compound  symmetry  system  method  remark  result
one additional H atom incorporated in an amorphous TaC matrix  -  single cell, highest saddle of the easiest percolating path, neighbours C 1.44, Ta 1.86, Ta 1.88 Å, no ZPE  RPBE on rescaled r2SCAN geometries  not checked against measurements; the glass itself settled at a site, which makes this unsure; for H in metallic glasses such barriers are mostly above the measured ones; a learned potential made the glass  activation energy for diffusion Qd 1.70 eV
the reaction Ru(CO)4* → Ru(CO)3* + CO* on Ru(0001) precovered with 7.9 NH per nm²  -  1.02 nm² cell  rev-vdW-DF2  this method missed its lab check on clean surfaces' barriers; the layer rearranges into a higher form than its reference, and a lower one may exist; the clean surface's value is doubtful  change in apparent activation energy relative to the clean surface, both measured from the gas phase 0.60 eV
reaction Ni(CH2CHCH2)(Cp)* → Ni(CH2CHCH2)* + (Cp)* on Ni-terminated δ-Ni2Si(100) (axes b < a < c) precovered with 13.4 Si per nm²  -  slab cell with a surface area of 1.05 nm²  optB88-vdW//rev-vdW-DF2  the same calculation in rev-vdW-DF2 missed its lab check on clean surfaces' barriers; DFT didn't follow the whole path  transition-state energy relative to the gas-phase reactant -1.82 eV
hydroxylated monoclinic ZrO2(-111), with 4.5 bridging OH per nm²  -  surface Zr atom (bonded to 6 O; 1.2 Å below the adsorbate-free surface's top heavy atom) beside the adsorbed product of the step O-H* + (O)2Zr(C5H5)(NMe2)* → (O)3Zr(C5H5)* + HNMe2 (earlier: ZrCp(NMe2)3 binds at O-H and loses NMe2 as HNMe2, then the grafted group loses NMe2 as HNMe2 to another O-H), coverage 0.75 per nm²  HSE06 ΔSCF on r2SCAN+rVV10 geometries  its lab check passed, but had no case like this; its calibration, in a metal, may not carry over; the product may have lower forms; less sure for a transition metal in a compound  Zr 3d5/2 binding energy (referenced to the vacuum level of the adsorbate-free surface, calibrated to one measured line) 186.76 eV
SiO2/Si0.75Ge0.25(110) interface with the Si0.75Ge0.25 strained to Si  -  Si dangling bond (backed by three Si, a centre of the Pb family) near the interface, 0.7 Å into the Si0.75Ge0.25 from interface 2, total charge 0, reaction: Si• + HF → Si-F + H  RPBE  one path at one site in one model; the released atom ends up bonded, not free; not checked against measurements  initial-state energy relative to the isolated neutral dangling bond and gas-phase HF 0.89 eV; transition-state energy, ETS, with the bare neutral dangling bond and HF in the gas phase as the energy zero 1.68 eV; final-state energy relative to the isolated neutral dangling bond and gas-phase HF 0.55 eV
diamond-cubic Ge  Fd-3m  Os on Ge's site, in its lowest form at each charge  HSE06  -  charge transition level ε(0/-1) relative to the VBM at -2% biaxial strain in the (001) plane, most favorable defect orientation 0.641 eV
amorphous Ga-Zn oxide (Ga:Zn = 2:1)  -  O atom (bonded to 2 Ga and 1 Zn; 2.73 Å from the defect) at an O vacancy holding one H (charge +1; as H on metal; the missing O was bonded to 2 Ga and 1 Zn; nearest metals Ga at 1.8 Å, Zn at 2.1 Å, Ga at 2.7 Å, Ga at 3.6 Å and Ga at 3.6 Å)  HSE06 on r2SCAN geometries  such values missed their lab check; a learned potential made the glass  ¹⁷O quadrupole coupling constant (C_Q) 5.63 MHz
GaN  P6_3mc  ordered Ge-for-Ga substitution (1 per 8 Ga sites), wurtzite, charge-neutral Ga7GeN8 supercell, space group P3m1  r²SCAN  -  average lattice parameter a referred to the host unit cell 3.206 Å; average c-axis length normalized to the host unit cell 5.245 Å